Formula & Symmetry & Method & Bulk modulus [GPa] \\
\hline
Lu1 Ru4 Sc2 W1 & No. 166 & DFT (r2SCAN) & 183 \\